Calculated properties

When a self-trapped hole in Cd2Sn2SbP3 [C2] is calculated with r²SCAN+rVV10 (remark: no self-trapped carrier was found), the polaron binding energy is 0.00 eV.
We ran r2SCAN on the (0 0 1) face of tetragonal ScPd5S (scandium palladium sulfide) [P4/mmm] (terminated by half a plane of S, with 2 Pd beneath) and found that its surface energy γ is 0.58 J/m2.